First-principles data

amorphous SiO2 with 4.1 F per nm², top Si atom (originally bonded to 3 O and 1 F) carrying 1 OCH3 (the surface has 1 F fewer), 1.45 nm² cell by r²SCAN+rVV10 (remark: one patch of a glass that a learned potential made) → q_Bader(Si) 3.36 e, total net charge on the ligands (Bader) -0.81 e, outward relaxation of the Si atom 0.02 Å, length of the shortest bond between Si and a surface atom 1.62 Å, N_b(Si–surface), remaining 3